With LDA, we obtain for LiTaN₂ [I4̄2d, tetragonal] a one-third of the trace of the high-frequency dielectric tensor of 6.299, a zero-frequency electronic refractive index (directional average) of 2.510 and a birefringence n∥ − n⊥ relative to the optic axis of 0.290.
Calculations on cubic CaSiO₃ perovskite [Pm3̄m, cubic] ([001] axis strained uniaxially by +1%) with AK13 yield a one-third of the trace of the high-frequency dielectric tensor of 3.483, a zero-frequency electronic refractive index (directional average) of 1.866 and a birefringence n∥ − n⊥ relative to the optic axis of 0.005. As measured, unstrained CaSiO3 (amorphous) has a refractive index of 1.628 (at 589 nm). As measured, unstrained CaSiO3 (wollastonite, P-1) has a size of the birefringence of 0.014 (single crystal, at 589 nm).
Calculations on KBe₄As₃ [P4/mmm, tetragonal] with PBEsol (remark: doubtful) yield a one-third of the trace of the high-frequency dielectric tensor of 9.056 and a zero-frequency electronic refractive index (directional average) of 3.009.
With PBEsol, we obtain for CsLi₂Au₃Br₆ [C2/m, monoclinic] a one-third of the trace of the high-frequency dielectric tensor of 3.735 and a zero-frequency electronic refractive index (directional average) of 1.933.